Compound & Symmetry & Case & Theory & Remark & Result \\
\hline
AlMn & P4/mmm & substitutional Sb impurity at the Al site (Sb(Al)), 1 out of 16 & DFT (PBEsol) & - & electronic density of states near the Fermi level (within about 0.4 eV) 0.589 states/eV per atom; spin polarisation in the vicinity of the Fermi level -40.93 %; maximum spin magnetic moment on a single atom 2.300 μB \\
In2PdLa2(110) surface & C2/m & film 11.2 angstroms in thickness & DFT (PBEsol) & - & electronic density of states near the Fermi level (within about 0.2 eV) 0.870 states/eV per atom \\
Ga2Al3P5 & C2 & (100) surface, 8.6 Å film & hybrid DFT (HSE06) & - & VBM depth below vacuum 5.6 eV \\
Ca2Sr5(110) surface & C2/m & film 10.6 angstroms in thickness & PET-OMAD-S (machine-learned potential) & - & γ_surf 0.4 J/m² \\
TaZrScO6 & P4_2nm & neutral antisite Zr on the Ta sublattice (Zr(Ta)), pure-element reservoirs, 36-atom supercell & DFT (PBEsol) & - & formation energy E_f 1.1 eV \\
PdTl2Cl6 & Fm-3m & - & DFT (PBEsol) & - & volume 25 Å³ per atom \\
Nb3ZrO6 & R-3 & substitutional Mo impurity at the Nb site (Mo(Nb)), 1 out of 12 & hybrid DFT (HSE06) & - & a-axis length 8.143 Å; c lattice constant 14.48 Å; average nearest-neighbor distance at the 5-coordinate dopant site 2.140 Å; relative change in volume per atom -0.401 % \\
LaRh6Si3Sb & P-6m2 & Al substituting for Si, 1 in 9 & DFT (r2SCAN) & - & a-axis length 7.209 Å; c lattice constant 3.871 Å; average nearest-neighbor distance at the 10-coordinate dopant site 2.735 Å; relative change in volume per atom 0.448 % \\
Ag5PdAl & P1 & - & EAM (force field) & - & bulk modulus B 109 GPa \\
Zn4S2SeTe & I-4 & - & hybrid DFT (HSE06) & - & computed maximum bandgap in the neighbourhood of the Fermi energy 2.560 eV; computed electronic gap between occupied and empty levels 2.560 eV \\
Sn3Ge5Se2Te6 & Cm & substitutional I impurity at the Te site (I(Te)) (site 1 of 6), 1 out of 18 & MS1 & doubtful: it includes the strain energy of another functional's geometry & ΔE_sub 0.6 eV \\
ordered HfS0.75Se1.25 & P3m1 & substitutional Te impurity at the Se site (Te(Se)) (site 4 of 5), 1 out of 20 & PET-OMat-S+D3(BJ) (machine-learned potential) & - & ΔE_sub 0.9 eV \\